[WC] AuCu3In8 [#221] (remark: doubtful: it includes the strain energy of another functional's geometry): mixing enthalpy with respect to Fm-3m AuIn2 and Fm-3m CuIn2 = 0.192 meV atom⁻¹